| crystal | symmetry | theory | result |
|---|---|---|---|
| Na₂GeBr₂Cl₂ | Cmmm | revTPSS | harmonic average of the effective mass of holes over crystal directions 1.155 mₑ |
| Mg₃CdHg₂Se₆ | C2/m | DFT (PBEsol) | formation energy -0.64 eV atom⁻¹ |
| Ag₂CaGeCl₆ | R3 | DFT (PBEsol) | static dielectric constant 15.8 |
| LaHBrI | R3m | DFT (LDA) | calculated lowest direct bandgap 3.123 eV |